DFT results

Within r²SCAN, a scandium-for-zinc substitution (ScZn) in tetragonal Zn₂SnO₄ (space group No. 91) (substitutional site 4a, coordination number 6 with O ligands, mean bond length at the site 2.13 Å) is found to have a closest scandium–oxygen distance, charge state +1 of 2.05 Å and an off-centre displacement of the Sc atom at charge +1 of 0.00 Å. Within harmonic transition-state theory on optB88-vdW//rev-vdW-DF2, the reaction Ni(tmeda)Cl* + Al(C2H5)3Cl* → Ni(tmeda)(C2H5)Cl* + Al(C2H5)2Cl* on Al-terminated NiAl(100) (tmeda: tetramethylethylenediamine) (remark: the same calculation in rev-vdW-DF2 missed its lab check on barriers; close to its periodic image, so may depend on the cell's size; a much lower path may exist; only an estimate, as no saddle converged; further bonds break past the saddle) is found to have a log10 of the forward rate constant in site⁻¹ s⁻¹ at 200 °C and unit coverages of -17.9, a log10 of the forward rate constant in site⁻¹ s⁻¹ at 300 °C and unit coverages of -12.9 and a log10 of the forward rate constant in site⁻¹ s⁻¹ at 400 °C and unit coverages of -9.3. Rh migration by the vacancy mechanism in IrAl (space group Pm-3m) (on Al's site, paired with a vacancy of Al) was studied in RPBE on r2SCAN geometries (remark: not checked against measurements; an upper bound; activation energies built on it missed their lab check), where its migration barrier in all three dimensions equals 2.01 eV and its peak energy of the highest impurity–vacancy exchange step, measured from the most strongly bound impurity–vacancy pair equals 1.47 eV. the reaction AlH3(N(CH3)3)* → AlH2(N(CH3)3)* + H* on Mo(110) precovered with 8.0 Cl per nm² (1.12 nm² cell) was studied in harmonic transition-state theory on RPBE//rev-vdW-DF2 (remark: the layer rearranges into a higher form than its reference, and a lower one may exist; it may split as it lands; the barrier may be too high, as the path starts above the reactants' lowest state; the saddle has no imaginary mode on a rigid slab; may be too fast, as any rise to the separated fragments isn't counted), where its log10(k_f/s⁻¹) at 200 °C equals 8.9, its log10(k_f/s⁻¹) at 300 °C equals 9.6 and its log10(k_f/s⁻¹) at 400 °C equals 10.1. Within r2SCAN on HSE06 geometries, a fluorine–strontium defect pair (FO–SrHf) in HfZrO₄ (space group No. 7) (polar orthorhombic phase, Hf and Zr in alternate (001) planes, charge 0, spin 1/2, on the O site with 2 Hf and 1 Zr at a mean 2.11 Å, about C1 symmetry, nucleus: Zr with 7 O at 2.06 to 2.21 Å, 3.18 Å from the atom with the most spin) (remark: this charge is never the stable one; the defect's images may have set the spin's place) is found to have a quadrupolar coupling constant of ⁹¹Zr of 19.0 MHz and a Voronoi spin population of the atom of -0.007 electrons. Within r2SCAN+rVV10, a 2-atom Ru cluster adsorbed on H-passivated Si(100)-2×1, one H bonded to every dimer atom (most stable isomer identified, with any surface reaction) (remark: this method missed its lab check; an atom lies within the surface; the lowest form lies wholly beneath the top layer; it reacts with the surface, and a lower structure may well be missing) is found to have a per-atom dissociation energy of the supported cluster into isolated adatoms of 0.24 eV and a formation energy per atom relative to the bulk metal of 1.43 eV. Be interstitial in a-W₅₀Si₂₀N₃₀ (relaxed from the largest voids, site-averaged) was studied in PBEsol on r2SCAN geometries (remark: not checked against measurements; a learned potential made the glass), where its formation energy in the Be-rich limit (bulk Be reference) equals -0.48 eV. substitutional zinc (Zn_Hf) near the interface in an amorphous HfO₂-on-InGaZn₄O₇ stack, both layers amorphous (site 1.7 Å deep on the a-HfO₂ side of interface 1, coordinated by 7 O, E_F = E_VBM(a-InGaZn₄O₇), μ_Zn and μ_Hf from bulk hcp Zn and hcp Hf) was studied in HISS (remark: one site in one model; a hybrid's energy for a metal is a doubtful reference; not checked against measurements), where its ΔH_f (q = -2) equals 13.28 eV. Within HSE06 on r2SCAN geometries, an O atom (bonded to 2 In and 1 Ga; 3.01 Å from the defect) at an O vacancy (charge 0; the missing O was bonded to 2 In, 1 Ga and 1 Zn; nearest metals Zn at 1.5 Å, Ga at 1.7 Å, In at 2.2 Å, In at 2.7 Å and In at 3.2 Å) in amorphous In-Ga-Zn oxide (In:Ga:Zn = 3:2:1) (remark: such values missed their lab check; a learned potential made the glass) is found to have a C_Q(¹⁷O) of 3.12 MHz. The removal of one surface atom as ZrBr4(g) on initially clean ZrN(100) after adsorption of 14.3 Br atoms per nm² (0.84 nm² surface cell) was studied in rev-vdW-DF2//r2SCAN+rVV10 (remark: not checked against measurements; a rebuilt layer, which a real surface needn't reach; an upper bound; its electronic state is in doubt), where its ΔE_rem (minimum over sites found, any ligands supplied by the surface) equals 5.70 eV. cleavage of the Ti–O bond of Ti(OH)₃–OSi(OH)₃, a molecular model of titanium silicate, by H₂O₂ in aqueous solution with retention of the O–O linkage (3 additional explicit H₂O, etchant at 1 mol L⁻¹, path starting with binding of the new group at the metal center) was studied in r2SCAN-D4/SMD//B3LYP-D4 (remark: this method missed its lab check; includes the metal's uptake of water; the metal may hold too few waters; forms with a further bridge, which can be much lower, were left out), where its Gibbs energy change ΔG for forming the prereaction complex from the separated reactants at 25 °C equals -2.3 kJ/mol, its G_rel of the 1st TS (forming Ti–O bond, 25 °C, zero at separated reactants) equals 2.9 kJ/mol, its ΔG for forming the first intermediate, with the bond unbroken and a new non-water ligand on the metal, from the separate reactants at 25 °C equals -6.8 kJ/mol, its ΔG‡(TS2, H transfer) measured from the separated reactants at 25 °C equals 4.5 kJ/mol, its Gibbs energy of the 2nd intermediate with respect to the infinitely separated reactants at 25 °C (bond retained, new group other than water coordinated to the metal) equals -30.9 kJ/mol and its Gibbs energy ΔG of transition state 3 (hydrogen transfer step) with respect to infinitely separated reactants at 25 °C equals -27.7 kJ/mol. AlN:Mg (layered hexagonal, planarity enforced, Mg = 6.25% of cations, compensating V_N = 2.08% of N sites) (cell and ions relaxed to zero stress, single Al₄₅Mg₃N₄₇ SQS cell) was studied in r2SCAN+rVV10, where its Bader charge of Al (average) equals 2.52 e, its Bader charge of Mg (average) equals 1.70 e and its Bader charge of N (average) equals -2.52 e.